Computed values

According to DFT-HSE06, ordered SnSe$_{1.5}$S$_{0.5}$ (space group P$\bar{1}$, no. 2) has a theoretical band gap of the monolayer of 1.56 eV.
At the RPA+ on HSE06's orbitals level, Au$_\text{i}$ migration in α-quartz silicon(IV) oxide (1+ charge state) (remark: this method missed its lab check) shows an activation energy for migration along [0 0 1] of 0.30 eV.
According to DFT-HSE06, the S–Ga complex (S$_\text{Si}$–Ga$_\text{Si}$) in elemental silicon has a binding energy E$_{b}$ (positive if bound) for Ga$_\text{Si}$′ + S$_\text{Si}^{••}$ → (Ga$_\text{Si}$–S$_\text{Si}$)$^{•}$ of 1.52 eV and a binding energy E$_{b}$ (positive if bound) for Ga$_\text{Si}$′ + S$_\text{Si}^{•}$ → (Ga$_\text{Si}$–S$_\text{Si}$)$^{×}$ of 1.10 eV.
At the DFT-r2SCAN level, the (110) surface of Sc2Zr2O7 (space group C2/m) (ending in O over O and Sc, from the bulk band edges) shows an E$_{vac}$ − E$_{CBM}$ of 2.88 eV.
According to r2SCAN with HSE06 band edges, Ti on the Al site (Ti$_\text{Al}$) in grossular (Al$_{2}$Ca$_{3}$O$_{12}$Si$_{3}$) has an unpaired-electron count n$_{unp}$ at a net charge of +1 of 0.00, an unpaired-electron count n$_{unp}$ at a net charge of 0 of 1 and an unpaired-electron count n$_{unp}$ at a net charge of -1 of 2.
According to DFT-r2SCAN, a dilute Sn dopant in WC-type niobium(III) nitride (space group P$\bar{6}$m2, no. 187) (remark: it replaces Nb) has an enthalpy of solution at saturation of 3.73 eV and a volume change of the host lattice of 4.4 Å³ per solute atom.
According to DFT-r2SCAN, Ca2FeRhO6 (space group P-1) has a volume of 11.1 A^3/atom.
At the DFT-r2SCAN level, the (001) surface of Cu$_{2}$MgS$_{4}$Si (space group I$\bar{4}$2m, no. 121) (half a layer of Cu termination above 2 S) shows a perpendicular relaxation of the outermost copper atoms away from the slab's central plane of -0.99 angstrom.
At the r2SCAN with HSE06 band edges level, a native O interstitial (O$_\text{i}$) in tin(II) oxide carbodiimide (space group Pccn, no. 56) (in equilibrium with the phases into which the crystal would decompose) (remark: further charges may be stable) shows a formation energy ΔE$_{f}$ with the Fermi level at the center of the bandgap of 0.92 eV.
According to DFT-HSE06, the (20-1) surface of Ca2SnO2S2 (space group C2/m) (ending in Ca over O, from the bulk band edges) has an ionization potential (IP) of 5.35 eV.
According to DFT-r2SCAN, the (001) surface of chalcopyrite-type LiN$_{2}$P (half a layer of N termination above LiP) has a perpendicular relaxation of the outermost nitrogen atoms away from the slab's central plane of 0.34 angstrom.
According to DFT-r2SCAN, the (01-15) surface of delafossite LuAgO2 (space group R-3m) (ending in half a plane of Ag over O) has an energy separation of unfilled surface states below the conduction-band bottom of 0.37 eV and an azimuthally averaged tensile surface stress of 0.5 N/m.